Calculated properties

Ga-Zn-O in the amorphous phase (Ga:Zn at. ratio 1:2), O atom (neighbours Zn at 1.82 Å (which has 3 O), Zn at 1.93 Å (4 O), Zn at 1.95 Å (5 O); 3.61 Å from the defect) at an O vacancy (charge +2; the missing O was bonded to 2 Ga and 2 Zn; nearest metals Zn at 2.1 Å, Ga at 2.5 Å, Ga at 2.6 Å, Ga at 2.6 Å and Zn at 2.7 Å), broadened by 1 eV, energy scale aligned to the experimental peak of ZnO
functional: r²SCAN with a full core hole
remark: such values missed their lab check; a learned potential made the glass
oxygen K-edge photoabsorption onset (defined by σ reaching 0.25 Mb): 531.44 eV
normalized first moment of the O K-edge XAS spectrum over 528–548 eV: 538.68 eV
location of the 1st of 3 maxima in the O K-edge absorption cross-section: 533.3 eV
photon energy of O K-edge absorption peak 2 of 3: 536.6 eV
energy of the 3rd of 3 peaks in the O K-edge XAS spectrum: 546.9 eV

In-Zn-O in the amorphous phase (In:Zn at. ratio 1:1), Zn atom (neighbours O at 1.90, 1.94, 2.03 and 2.18 Å; nearest metal In at 2.77 Å; 2.93 Å from the defect) at interstitial H (charge +1; as a hydroxyl; nearest metals Zn at 2.5 Å, Zn at 2.5 Å, Zn at 2.5 Å, In at 2.7 Å and In at 2.8 Å)
functional: DFT (r2SCAN)
remark: not checked against measurements; a learned potential made the glass; includes a lasting rearrangement of the glass; without the cell's charged background, about 0.2 eV higher per unit of positive charge; with the core hole its sign may differ
initial-state chemical shift of the Zn 1s binding energy from its mean in the defect-free film: 0.95 eV
initial-state contribution to the Zn 1s binding energy shift, referenced to the same atom with no defect present: 0.72 eV

O vacancy near the Al2O3/In-terminated InP(001) interface, 5.8 Å into the amorphous Al2O3 from interface 1, the upper cation-terminated (001) face of InP against Al2O3, at a site bonded to 3 Al
functional: DFT (r2SCAN)
remark: one site in one model; a nearby site is lower; a lower state of another sort isn't counted; not converged with the cell's size; a lower structure may be missing; the same calculation in HSE06 missed its lab check
effective correlation energy U (negative for negative-U behavior), charge state +1: -0.21 eV

atomic H adsorbed on Al/Sc-terminated Al3Sc(111) precovered with 2.5 Me-amd per nm², 2.03 nm² cell, Me-amd: N,N'-dimethylacetamidinate
functional: r²SCAN+rVV10//rev-vdW-DF2
remark: the same calculation in rev-vdW-DF2 missed its lab check on clean surfaces; the clean surface's cell may differ in width
change in adsorption energy relative to the clean surface (positive = weaker binding): 0.07 eV